First-principles data

NaCuH3 (sodium copper hydride) in P-1, triclinic | DFT-HSE06 | computed band gap: 2.49 eV
MgPSe2S in C2/m | r2SCAN+rVV10 | principal component of the electric field gradient at the selenium site: 46.7 ×10²¹ V/m² | electric field gradient asymmetry η at the selenium nucleus: 0.11 | principal component of the electric field gradient at the sulfur site: 18.8 ×10²¹ V/m² | electric field gradient asymmetry η at the sulfur nucleus: 0.06 | S NQCC (absolute value): 31.6 MHz | highest S NQR frequency: 15.8 MHz
Zr4AsN3 in P63/mmc, hexagonal | DFT-r2SCAN | principal component of the electric field gradient at the arsenic site: -2.11 ×10²¹ V/m² | electric field gradient asymmetry η at the arsenic nucleus: 0.00 | As NQCC (absolute value): 15.9 MHz | highest As NQR frequency: 7.95 MHz
Mn2WGe (manganese tungsten germanide) in Pmmm, orthorhombic | DFT-r2SCAN | V/N: 13.9 A^3/atom
C8H8EuNO9 in P-1, triclinic | r2SCAN+rVV10 | single-crystal elastic constant C45: 2.4 GPa | single-crystal elastic constant C46: -0.9 GPa | single-crystal elastic constant C56: -1.2 GPa
La2ScVO6 (lanthanum scandium vanadium oxide) in P21/c, monoclinic | r2SCAN+U | single-crystal elastic constant C44: 90.2 GPa | single-crystal elastic constant C55: 83.4 GPa | single-crystal elastic constant C66: 94.6 GPa | single-crystal elastic constant C15: -8.8 GPa | single-crystal elastic constant C25: -0.4 GPa | single-crystal elastic constant C35: -1.8 GPa
MnZr4S8 (manganese zirconium sulfide) in R-3m, rhombohedral | DFT-r2SCAN | plasma frequency: 2.26 eV | Fermi-surface rms average of vF: 3.65 ×10⁵ m/s | interconnect figure of merit ρλ: 37.5 ×10⁻¹⁶ Ω m² | ħω_p,min: 1.68 eV | Drude plasma energy (maximum over directions): 2.51 eV | resistivity–mean free path product along the best axis: 31.6 ×10⁻¹⁶ Ω m²
Ti2TaC2 (titanium tantalum carbide) in C2/c, monoclinic | DFT-r2SCAN | single-crystal elastic constant C44: 120 GPa | single-crystal elastic constant C55: 191 GPa | single-crystal elastic constant C66: 103 GPa | single-crystal elastic constant C15: -32.3 GPa | single-crystal elastic constant C25: 0.9 GPa | single-crystal elastic constant C35: -2.1 GPa